Calculated properties

a-InGaZnO4 (low density, 4.75 g/cc), Zn atom (bonded to 5 O; 2.75 Å from the defect) at interstitial H (charge +1; as a hydroxyl; nearest metals In at 2.6 Å, In at 2.6 Å, Zn at 2.8 Å, In at 2.8 Å and Zn at 3.0 Å) / LAK on r²SCAN geometries (remark: such values missed their lab check; a learned potential made the glass) / ⁶⁷Zn C_Q -15.0 MHz